Calculations on Rb2NbSeBr3Cl2 (Fmm2) with r2SCAN yield a volume per atom of 31.8 Å³/atom.
With WC, we obtain for CoPd₂Al₃ (P4/mmm, No. 123) a net spin moment of 0.07 μB per atom.
With r2SCAN, we obtain for FeRu₂Co₃Ga₆ (C2/m, No. 12) an avg. distance from Fe to its 8 NNs of 2.494 Å and an avg. distance from Ru to its 8 NNs of 2.529 Å.
Calculations on SbB3O6 (C2) with PET-OMAD-S (machine-learned potential) (remark: without LO-TO splitting) yield a highest Γ-point phonon frequency of 1456 cm-1.
Calculations on Nb₂AlN (P6₃/mmc, No. 194) with PET-OMat-S (machine-learned potential) (remark: without LO-TO splitting) yield a highest Γ-point phonon frequency of 608 cm-1.
Calculations on Y₂SnMoO₈ (I-4, No. 82) with PBEsol yield an elastic constant C33 of 210.0 GPa, an elastic constant C44 of 28.28 GPa, a Poisson's ratio (Voigt–Reuss–Hill average) of 0.396, a longitudinal sound velocity vl (polycrystalline) of 5.499 km s⁻¹, a transverse elastic wave velocity in the polycrystal of 2.279 km s⁻¹ and a ΘD (elastic) of 332.7 K.
Calculations on LaAg2Al2 (I4/mmm) (at 6 GPa) with PBEsol yield a near-Fermi-level density of states (DOS, window half-width ≈ 0.2 eV) of 0.634 states/eV per atom.
With SevenNet-0 (machine-learned potential), we obtain for TiPdGe (P-62m, No. 189) (+3.6% biaxial strain in the (0001) plane) (remark: without LO-TO splitting) a highest Γ-point phonon frequency of 208 cm-1.